Computed values

Within rSCAN, ordered Mo2.5W0.5Re (No. 115) (remark: doubtful: it includes the strain energy of another functional's geometry) is found to have a mixing energy relative to W3Re and Mo3Re in the Pm-3n structure of -2.601 meV per atom.